Computed values

[PBEsol] Hf2SnS3Se3, two-dimensional crystal: energy of mixing from SnSSe and HfSSe as such sheets = 54.65 meV/atom